Computed values

an antiparallel bilayer of WS2 on MoS2 in AbA CbC stacking, sites lettered from the bottom, anions in capitals, strained to a common lattice; HSE06 on r²SCAN+rVV10 geometries (remark: not checked against measurements); Ev(Γ) vs. top-surface vacuum level -5.853 eV; projected weight of the highest-energy valence band state on layer 1 from the bottom 37 %; projected weight of the highest-energy valence band state on layer 2 from the bottom 63 %; CB edge position (K point) vs. top vacuum level -4.203 eV; layer 1 character of the conduction-band minimum (bottom layer = 1) 100 %; layer 2 character of the conduction-band minimum (bottom layer = 1) 0.00 %
anatase polymorph of TiO2 with 1 O-site vacancy and substitution of 2 Ti by Nd per 12 formula units, energetically preferred among sampled configurations, mechanically free, P1 structure, axes a ≤ b of the anatase parent cell; DFT (LDA) (remark: not checked against measurements; the anatase cell is partly reconstructed); cell parameter a 3.494 Å; unit cell parameter b 3.603 Å; unit-cell dimension c 11.112 Å; cell volume per formula unit 34.65 Å^3; largest deviation of α, β or γ from 90° 5.3 deg
clean (110) facet of W, reaction MoCl5 → MoCl4* + Cl* at a full inhibitor layer of methanesulfonic acid (bound by MeSO3H → CH3SO3* + ½ H2; 6.1 per nm²), in-plane cell area 1.48 nm²; rev-vdW-DF2//r²SCAN+rVV10 (remark: not checked against measurements; from a constrained structure, not a true saddle; the adsorbed precursor is ionized, so this holds only at about one per cell); Ea from the adsorbed state 4.62 eV
shorted FeCAP made of (111)-oriented Pca21 Hf0.5Zr0.5O2 and Ru(0001) electrodes, 6 cation planes thick, ordered alloy, hcp Ru strained to fit the film, abrupt single-domain model, polarization counted from cubic fluorite, with Si in place of all the outermost cations at its top interface; RPBE on r²SCAN+rVV10 geometries (remark: not checked against measurements; such voltages were far off in lab checks, mostly with the wrong sign); internal bias voltage at zero displacement field (top minus bottom electron barrier height) 0.07 V
amorphous HfO2 surface bearing 6.7 OH groups per nm², reaction O-H* + Hf(OtBu)4 → O-Hf(OtBu)3* + tBuOH (Hf(OtBu)4 = tetrakis(tert-butoxo)hafnium) at a full inhibitor layer of (dimethylamino)trimethylsilane (bound by SiMe3(NMe2) + H* → SiC3H9* + C2H7N; 2.5 per nm²), 1.19 nm² supercell, gas pressure 10 Pa; transition-state theory on ωB97M-V//r²SCAN+rVV10 (remark: not checked against measurements; a surface atom is drawn up, over an unknown barrier; crowded by its periodic images; from a constrained structure, not a true saddle; one patch of a glass that a learned potential made; the top may be a constrained point on the way into the layer; with estimated vibrations); log10 of the site-normalised net rate (s⁻¹) at 150 °C, parallel reactions not considered -11.1; log10 of the site-normalised net rate (s⁻¹) at 250 °C, parallel reactions not considered -10.6; log10 of the site-normalised net rate (s⁻¹) at 350 °C, parallel reactions not considered -10.2
non-crystalline In–Ga–Zn oxide with [In]:[Ga]:[Zn] = 1:1:4, O atom (bonded to 2 In and 1 Zn; 2.69 Å from the defect) at an O vacancy (charge +2; the missing O was bonded to 1 In, 1 Ga and 2 Zn; nearest metals Ga at 2.0 Å, Zn at 2.1 Å, Zn at 2.6 Å, In at 2.7 Å and Zn at 3.2 Å); DFT (r2SCAN) (remark: such values missed their lab check; a learned potential made the glass; includes a lasting rearrangement of the glass); ¹⁷O quadrupole coupling constant (C_Q) 4.80 MHz; EFG asymmetry parameter η 0.75
P–Os pair (neutral atoms, isolated), lowest potential curve found, separated-atom asymptote set to zero; scalar-relativistic Hartree-Fock (remark: not checked against measurements); V(r = 0.6 Å) 881.9 eV; V(r = 0.7 Å) 522.5 eV; V(r = 0.8 Å) 321.4 eV
non-crystalline In–Ga–Zn oxide with [In]:[Ga]:[Zn] = 2:3:1, In atom (neighbours O at 2.08, 2.09, 2.14 and 2.31 Å; H at 2.07 Å; nearest metal Ga at 2.95 Å; 1.93 Å from the defect) at an O vacancy holding one H (charge 0; as H on metal; the missing O was bonded to 1 In and 2 Ga; nearest metals Ga at 1.9 Å, In at 1.9 Å, Ga at 2.1 Å, Ga at 3.1 Å and Ga at 3.6 Å); HSE06 on r²SCAN geometries (remark: not checked against measurements; a learned potential made the glass; this method's Ga and In couplings were 30 to 70% too small in two measured radicals; the isotropic part lacks core polarization; this form is never the stable one in HSE06); ¹¹⁵In hyperfine tensor average (Axx + Ayy + Azz)/3 1437 MHz; principal ¹¹⁵In hyperfine coupling constant of least magnitude 1395 MHz; ¹¹⁵In hyperfine coupling tensor principal component (intermediate in magnitude) 1400 MHz; ¹¹⁵In hyperfine interaction along the principal axis of strongest coupling 1516 MHz
Be:ZrO2 in the antipolar Pbca phase, 3.12 cation% Be, with compensating V_O on 1.56% of O sites, cell and ions relaxed to zero stress, single Zr31BeO63 SQS cell; DFT (LDA) (remark: not checked against measurements); smallest pseudocubic lattice constant 4.973 Å; bpc (apc ≤ bpc ≤ cpc) 5.039 Å; length of the longest pseudocubic cell edge 5.217 Å
interstitial H in amorphous In-Zn-O with an In/Zn atomic ratio of 5/1, charge state q = -1, hydroxyl with r(O–Zn) = 2.15 Å, r(O–In) = 2.27, 2.35 Å and r(H···O) = 1.81 Å to the next O; DFT (r2SCAN) (remark: a learned potential made the glass; this method's wavenumbers just missed their lab check); calculated harmonic O-H stretch frequency 3397 cm^-1; O-H bond length 0.982 Å; Bader charge of H 0.60 e
bare Ru(0001), reaction Ru(tmm)(CO)3 → Ru(tmm)(CO)2* + CO* (Ru(tmm)(CO)3 = tricarbonyl(trimethylenemethane)ruthenium) at a full inhibitor layer of butanethiol (bound by BuSH → C4H9S* + ½ H2; 5.7 per nm²), 1.57 nm² cell; r²SCAN+rVV10 (remark: not checked against measurements; the inhibitors move aside, over an unknown barrier; the top may be a constrained point on the way into the layer); transition-state level, with the zero of energy at the separated reactants 3.82 eV; ΔETS, inhibited minus uninhibited surface, each at its best site 7.76 eV
amorphous HfO2 on amorphous InGaZn4O7, O atom (bonded to 2 Zn at 1.99 to 2.04 Å and 2 In at 2.22 to 2.29 Å; 6.0 Å into the amorphous InGaZn4O7 from the interface) in a stack; HSE06 ΔSCF (remark: atoms' shifts narrowly missed their lab check; one small model of the interface); O 1s BE shift (reference: mean peak position inside the amorphous InGaZn4O7 film) -0.47 eV